DFT (PBEsol) gives the (11-20) surface of Ho2O3 (P-3m1) (5.4 Å film) (remark: not the ground state) a max. atomic spin moment m$_{s}$ of 3.909 μB.